First-principles data

Ba2Ag4Sn3Ge in Amm2, no. 38 | r²SCAN | bulk elastic modulus: 57 GPa
Ge15SbSi32 in P3m1, no. 156 | LDA | calculated electronic gap between occupied and empty levels: 0.000 eV
BaNb7O9 in P4/mmm, no. 123, point defect Ag_Nb (site 3 of 3), 7.14% Ag | GGA-PBEsol | electronic density of states near the Fermi level (within about 0.4 eV): 0.325 states/eV per atom
MgLaCuZn in F-43m, no. 216 | r2SCAN+rVV10+SOC | electronic density of states near the Fermi level (within about 0.4 eV): 0.517 states/eV per atom
InAl3As3Sb in P3m1, no. 156, (11-20)-oriented surface, 6.2 Å film | N12-SX | calculated band gap Eg: 1.31 eV
Pd4Te in P-421c, no. 114, (001)-oriented surface, 8.6 Å film | r²SCAN | γ_surf: 1.15 J m⁻²
Mg3CdZn2S6 in Cm, no. 8, neutral point defect Cd_Zn (site 2 of 2), 36-atom cell, from the pure elements | r²SCAN | energy of formation: 0.32 eV
Ba2NbO4 in I4/mmm, (001) surface, 13.2 Å film | r²SCAN | avg. NN distance rNN: 2.234 Å | slab thickness d between the centres of the outermost atoms: 10.65 Å | shortest interatomic distance: 1.963 Å